Computed values

Calculations on the reaction [C4H12NSi]* + Mo(C6H6)2 → [C4H12NSi]Mo(C6H6)* + C6H6 at a full inhibitor layer of bis(dimethylamino)dimethylsilane (bound by SiMe2(NMe2)2 + H* → SiC4H12N* + C2H7N; 2.1 per nm²) on amorphous SiO<sub>2</sub> with 4.1 OH per 100 Å² of surface (1.45 nm² periodic slab, gas held at 10 Pa) with transition-state theory on ωB97M-V//r2SCAN+rVV10 (remark: not checked against measurements; a structure isn't fully relaxed; from a constrained structure, not a true saddle; one patch of a glass that a learned potential made; the slab has a lower form; with estimated vibrations) yield a log10 of the site-normalised net rate (s⁻¹) at 150 °C, parallel reactions not considered of -18.8, a log10 of the site-normalised net rate (s⁻¹) at 250 °C, parallel reactions not considered of -14.6 and a log10 of the site-normalised net rate (s⁻¹) at 350 °C, parallel reactions not considered of -11.8.